Calculated properties

Formula; Symmetry; Functional; Remark; Result
Mg2Pt5Zn3; Pmmm; phonons alone in r2SCAN, at 300 K; -; r2SCAN electron mean free path at 300 K 36.1 nm
Pd6As; P4/mmm, #123; r2SCAN meta-GGA; -; "theoretical density 10.84 g/cc; E_compound − E_competing phases 9 meV per atom; energy of cohesion 4.15 eV/atom; DOS at the Fermi level 0.57 per eV per atom"
LiCaLaSe3; Imm2, #44; r2SCAN+rVV10; -; "theoretical density 4.49 g/cc; E_compound − E_competing phases 36 meV per atom; energy of cohesion 4.78 eV/atom"
Os2CuAu2Al3; P4/mmm; DFT (PBEsol); -; magnetic moment 0.00 Bohr magnetons per atom
Ir2GeSi; P21/c, #14; DFT (PBEsol); -; heat of formation -0.51 eV/atom
orthorhombic Cd2SnO4; -; a calculation of effective masses (r2SCAN on HSE06's structure, without spin-orbit coupling); -; "effective hole mass mh* along the direction of smallest mass 1.84 m0; maximum eigenvalue of the hole effective-mass tensor 36.87 m0; splitting between the top two valence bands at the VBM 0.02 eV; closest approach in energy of the next band to the lowest conduction band in the vicinity of the CBM 2.94 eV; smallest separation ΔE_min to the next band for near-edge hole states 0.00 eV; r2SCAN mean effective mass m* of the heavier carrier type 2.98 m0"
Na2PdF4; P21/c; r2SCAN+rVV10; without LO-TO splitting; highest-frequency Γ mode without LO–TO splitting 526 cm⁻¹
K3Cl2F5; P-3m1, #164; DD-RSH-CAM; -; theoretical E_gap 9.36 eV
Cs2GeSbAs; P-1, #2; HSE06 hybrid DFT; -; theoretical E_gap 1.22 eV
B2 ScMg; Pm-3m, #221; PBEsol, harmonic; -; "lowest Γ-point optical phonon frequency (PBEsol, negative if imaginary) 265 cm⁻¹; highest Γ-point phonon frequency without LO-TO splitting (PBEsol) 265 cm⁻¹; lowest phonon frequency at cell-doubling q-points (PBEsol, negative if imaginary) 68 cm⁻¹; most negative phonon frequency in PBEsol (negative denotes imaginary, 0 if there are no imaginary modes) 0 cm⁻¹; PBEsol highest phonon frequency ω_max 265 cm⁻¹; average phonon frequency (PBEsol) 179 cm⁻¹"
TiTaH3; Pmm2; DFT (PBEsol); -; magnetic moment 0.00 Bohr magnetons per atom
CaSnO3; R3c; r2SCAN meta-GGA; -; "electronic part of the relative permittivity (εel) 3.90; lowest Γ-point optical vibrational wavenumber 167 cm⁻¹; ω_max(Γ) with LO–TO splitting 736 cm⁻¹; average frequency ω_avg of the polar lattice vibrations 227 cm⁻¹"
K5Li5Sb2; P-3m1; r2SCAN meta-GGA; -; cell volume per atom 40.1 Å^3/atom
LaNiSi3; I4mm, #107; r2SCAN meta-GGA; -; theoretical E_gap 0.00 eV
CaO2; Cmce, #64; r2SCAN meta-GGA; -; compression modulus 96 GPa
NaCl3; R-3m; r2SCAN+rVV10; -; magnetic moment 0.00 Bohr magnetons per atom